Formula & Symmetry & System & Method & Largest host-atom relaxation distance [Å] \\
\hline
In$_6$ReO$_{12}$ & R-3, #148 & neutral interstitial O, 38 atoms/cell & r2SCAN & 0.570 \\
Na$_2$Al$_2$SSe$_3$ & C2, #5 & neutral Se monovacancy (site 2 of 2), 48 atoms/cell & PBEsol & 0.848 \\
In5GaP4As2 & P3m1 & neutral O interstitial, 36-atom cell & r2SCAN & 0.582 \\
SrMg11Ni & P-1 & neutral Ni interstitial, 26-atom cell & r2SCAN & 1.049 \\
Cs3H2Br & P-3m1 & neutral H interstitial, 24-atom cell & r2SCAN & 2.047 \\
MgZn$_6$O$_7$ & Imm2, #44 & neutral interstitial O, 28 atoms/cell & r2SCAN & 0.697 \\
LiBaInCl$_6$ & P312, #149 & neutral interstitial Cl, 27 atoms/cell & HSE06 & 1.973 \\
NiNbGe$_2$ & P4/nmm, #129 & neutral interstitial Nb, 32 atoms/cell & PBEsol & 0.615 \\